Calculated properties

r2SCAN meta-GGA run on strontium calcium magnesium selenide SrCaMgSe3 in #15 (remark: doubtful) finished: mean electron effective mass = 0.41 m_e